Simulation summary

* AgAuSn (F-43m), (110) surface, 13.6 Å film: r²SCAN+SOC (remark: doubtful: it includes the strain energy of another functional's geometry) surface energy 0.76 J/m2
* Zr5Ti4Ir4(110) slab (I4/m, #87), film 22.4 angstroms in thickness: HSE12 (remark: doubtful: it includes the strain energy of another functional's geometry) surface energy 2.32 J/m2
* KNaLaNbO5(100) slab (P4/nmm, #129), film 5.8 angstroms in thickness: SevenNet-l3i5+D3(BJ) (machine-learned potential) surface energy 0.97 J/m2
* MgZrIrAl(110) slab (F-43m, #216), film 9.0 angstroms in thickness: PBEsol surface energy 1.69 J/m2
* Ca5Mg4Y(110) slab (P4/mmm, #123), film 8.2 angstroms in thickness: r2SCAN surface energy 0.61 J/m2
* MgCd4Se5(100) slab (I-4, #82), film 9.6 angstroms in thickness: BEEF-vdW (remark: doubtful: it includes the strain energy of another functional's geometry) surface energy 0.61 J/m2
* In3AlAs4 (P3m1), (11-20) surface, 6.3 Å film: optPBE-vdW (remark: doubtful: it includes the strain energy of another functional's geometry) surface energy 0.56 J/m2
* Sc2Cu2Sn (Cmmm), (110) surface, 3.9 Å film: PBEsol surface energy 1.60 J/m2
* NbRhNi(100) slab (Amm2, #38), film 13.5 angstroms in thickness: PET-OMat-S (machine-learned potential) surface energy 2.28 J/m2
* cadmium sulfide (CdS) (P4_2/mnm, #136), (110) surface, film 7.5 angstroms in thickness: MACE-MPA-0 (machine-learned potential) surface energy 0.94 J/m2
* Mg3Au2Zn(110) slab (P4/mmm, #123), film 11.7 angstroms in thickness: SevenNet-0 (machine-learned potential) surface energy 0.66 J/m2
* YInSe3(010) slab (P2_1/m, #11), film 4.1 angstroms in thickness: PBEsol surface energy 0.36 J/m2